a free-standing (001) film of 5 cation layers cut from antipolar orthorhombic (Pbca) Hf0.5Zr0.5O2, indexed on a 10.0 × 5.2 × 5.1 Å cell, Hf and Zr in alternate planes, bare by one-shot HSE06 on r2SCAN+rVV10 orbitals and geometries (remark: this method missed its lab check; the k-mesh can miss a band edge) => depth of the bulk valence band maximum below the average of the two surface vacuum levels 8.11 eV
a free-standing (110) film of 8 cation layers cut from polar orthorhombic (Pca21) HfO2, polar axis c, with 1 HCl taken up on each face per 36 Å² cell by r2SCAN+rVV10 (remark: not checked against measurements; sensitive to the arrangement of H; the k-mesh can miss a band edge) => energy from the valence band maximum to the vacuum level (average of both surfaces) 7.88 eV, average electron affinity (EA) of the top and bottom surfaces 3.11 eV, calculated E<sub>gap</sub> (counting any surface states) 4.77 eV
freestanding ZrO<sub>2</sub> membrane with (111) faces and 3 cation layers, derived from the polar oIII polymorph (Pca2_1), 4 adsorbed H<sub>2</sub>O per face in a 46 Å² cell, negative face given 1 H⁺ taken from the positive face, polar direction c by one-shot HSE06 on r2SCAN+rVV10 orbitals and geometries (remark: this method missed its lab check; some molecules are loosely bound and turn easily; sensitive to the arrangement of H; the k-mesh can miss a band edge) => ionisation potential from the bulk valence band maximum at the positively polarised face 6.87 eV, ionisation energy from the bulk band edge (polarisation's negative face) 6.27 eV
free-standing rutile (P42/mnm) TiO<sub>2</sub>(100) slab with 6 cation layers, double-sided adsorption, 1 NH<sub>3</sub> per side per (2×2) cell of 54 Å² by r2SCAN+rVV10 (remark: not checked against measurements; sensitive to the arrangement of H; the k-mesh can miss a band edge) => energy from the valence band maximum to the vacuum level (average of both surfaces) 6.67 eV, average electron affinity (EA) of the top and bottom surfaces 4.12 eV, calculated E<sub>gap</sub> (counting any surface states) 2.55 eV